Calculated properties

Crystal  Space group  Theory  Result
MnCoO3  #12  r2SCAN+U  average Bader charge of Co 1.43 e; average Bader charge of Mn 1.98 e; average Bader charge of O -1.14 e
C11H7Co2N3O7  #2  r2SCAN+rVV10  average Bader charge of Co 1.43 e; average Bader charge of C 0.65 e; average Bader charge of O -1.26 e; average Bader charge of N -1.00 e; average Bader charge of H 0.25 e
EuVO8Se2  #2  DFT (r2SCAN)  average Bader charge of Eu 2.21 e; average Bader charge of V 2.30 e; average Bader charge of Se 2.13 e; average Bader charge of O -1.10 e
BiCsP2S6  #4  r2SCAN+rVV10  average Bader charge of Cs 0.83 e; average Bader charge of Bi 1.44 e; average Bader charge of P 1.36 e; average Bader charge of S -0.83 e
Al3Au4Sr2Ge  #115  DFT (r2SCAN)  average Bader charge of Sr 1.42 e; average Bader charge of Au -1.88 e; average Bader charge of Al 1.56 e; average Bader charge of Ge 0.00 e
C12H28Cl2CuN4O2  P-1  r2SCAN+rVV10  average Bader charge of N -1.10 e; average Bader charge of H 0.08 e; average Bader charge of Cu 1.04 e; average Bader charge of C 0.38 e; average Bader charge of O -1.12 e; average Bader charge of Cl -0.69 e
V2NdK3O8  #11  DFT (r2SCAN)  average Bader charge of K 0.86 e; average Bader charge of Nd 2.28 e; average Bader charge of V 2.21 e; average Bader charge of O -1.16 e
NdAgPb  P63mc  DFT (r2SCAN)  average Bader charge of Nd 1.48 e; average Bader charge of Ag -0.63 e; average Bader charge of Pb -0.85 e
InPt3Mg2La3  #38  DFT (r2SCAN)  average Bader charge of La 1.44 e; average Bader charge of Mg 1.40 e; average Bader charge of Pt -2.33 e; average Bader charge of In -0.13 e
YNa2SbTe4  #10  r2SCAN+rVV10  average Bader charge of Na 0.85 e; average Bader charge of Y 1.87 e; average Bader charge of Sb 0.75 e; average Bader charge of Te -1.08 e
TmHBrCl  #186  r2SCAN+rVV10  average Bader charge of Tm 1.99 e; average Bader charge of H -0.62 e; average Bader charge of Br -0.65 e; average Bader charge of Cl -0.72 e
NbTi3Sb  #2  DFT (r2SCAN)  average Bader charge of Ti 0.66 e; average Bader charge of Nb -0.45 e; average Bader charge of Sb -1.54 e
Au2Pd6Cr  #136  DFT (r2SCAN)  average Bader charge of Cr 1.08 e; average Bader charge of Pd -0.08 e; average Bader charge of Au -0.31 e
SnGaLa  #9  DFT (r2SCAN)  average Bader charge of La 1.41 e; average Bader charge of Ga -0.54 e; average Bader charge of Sn -0.87 e
In4CoCa  #51  DFT (r2SCAN)  average Bader charge of Ca 1.36 e; average Bader charge of Co -0.60 e; average Bader charge of In -0.19 e
NiLi2Cs2F6  #12  r2SCAN+U  average Bader charge of Cs 0.90 e; average Bader charge of Li 0.91 e; average Bader charge of Ni 1.50 e; average Bader charge of F -0.85 e
Au2NbVS4  P-6m2  DFT (r2SCAN)  average Bader charge of Au 0.17 e; average Bader charge of Nb 1.52 e; average Bader charge of V 1.45 e; average Bader charge of S -0.83 e
MoCs2O2S2  #15  r2SCAN+rVV10  average Bader charge of Cs 0.85 e; average Bader charge of Mo 2.20 e; average Bader charge of O -1.02 e; average Bader charge of S -0.93 e
Cr2V2Ti  #63  DFT (r2SCAN)  average Bader charge of Ti 0.98 e; average Bader charge of V 0.17 e; average Bader charge of Cr -0.66 e
UKRbBr6  #163  r2SCAN+U  average Bader charge of Rb 0.88 e; average Bader charge of K 0.86 e; average Bader charge of U 2.28 e; average Bader charge of Br -0.67 e
Ca12Rh5  I4/m  DFT (r2SCAN)  average Bader charge of Ca 1.17 e; average Bader charge of Rh -2.81 e
C17H14Cl2O3  #2  r2SCAN+rVV10  average Bader charge of C 0.18 e; average Bader charge of H 0.07 e; average Bader charge of O -1.17 e; average Bader charge of Cl -0.26 e
Y5GeBi4  #87  r2SCAN+rVV10  average Bader charge of Y 1.69 e; average Bader charge of Ge -1.99 e; average Bader charge of Bi -1.62 e
Y2HfCo9  R-3m  DFT (r2SCAN)  average Bader charge of Y 1.48 e; average Bader charge of Hf 1.62 e; average Bader charge of Co -0.51 e